Calculated properties

Compound; Case; Theory; Remark; Result
amorphous HfO2 bearing 6.7 fluorine atoms per square nanometer; "reaction [C6H7N]* + HfCl4 → [C6H7N]·HfCl4 at a full inhibitor layer of aniline (bound by aniline → aniline*; 3.3 per nm²), 10 Pa gas pressure, 1.19 nm² cell"; transition-state theory on rev-vdW-DF2//r2SCAN+rVV10; "not checked against measurements; an unconfirmed saddle; one patch of a glass that a learned potential made; the slab has a lower form; with estimated vibrations"; "log₁₀ of the net reaction rate per surface site (s⁻¹) at 150 °C, side reactions ignored -3.4; log₁₀ of the net reaction rate per surface site (s⁻¹) at 250 °C, side reactions ignored -2.6; log₁₀ of the net reaction rate per surface site (s⁻¹) at 350 °C, side reactions ignored -2.3"
bare W(110); "reaction [C2H5O]* + MoF6 → F* + [C2H5O]MoF5* at a full inhibitor layer of ethanol (bound by EtOH → C2H5O* + ½ H2; 6.7 per nm²), less one molecule per cell,, 1.48 nm² cell, gas at 10 Pa"; transition-state theory on optB88-vdW//r2SCAN+rVV10; "not checked against measurements; each molecule is taken to wait as the bound ion; from a constrained structure, not a true saddle; other bonds change too; the adsorbed precursor is ionized, so this holds only at about one per cell; the reference layer relaxed to a lower form; the top is only an upper limit; the top may be a constrained point on the way into the layer; with estimated vibrations"; "log₁₀ of the net reaction rate per surface site (s⁻¹) at 250 °C, side reactions ignored 1.9; log₁₀ of the net reaction rate per surface site (s⁻¹) at 400 °C, side reactions ignored 3.7; log₁₀ of the net reaction rate per surface site (s⁻¹) at 550 °C, side reactions ignored 2.2"